Calculations on SbTe$_4$Y (No. 99) with r²SCAN+D4 yield a density ρ of 6.58 g/cm³, a decomposition energy (negative if stable) of 57 meV/atom and a density of states at the Fermi level of 0.34 per eV per atom.